DFT results

At the PBEsol+DMFT level, trigonal Ba1 F6 Mn1 Zn1 in P312, no. 149 shows a largest lasting magnetic moment of any d shell in the paramagnetic regime of 4.921 Bohr magnetons and a largest equal-time local magnetic moment of any d shell of 4.928 Bohr magnetons. According to r2SCAN+D3(BJ), hexagonal C3 W2 in P63/mmc, no. 194 (constrained to the W2N3 lattice) has a density of states within about 0.2 eV of the Fermi energy of 0.097 states/eV per atom.